compound  space group  case  method  remark  result
Pr3Lu2Pt3  #193  H(i)  r²SCAN  4f moments left out  binding energy of one added H atom 1.00 eV; volume that one added H atom takes up -1.6 Å³; change of the cell's net moment with one H atom added 0.00 μB
Ba2Sb  P63/mmc  -  r²SCAN+rVV10  -  net magnetic moment 0.00 μB/atom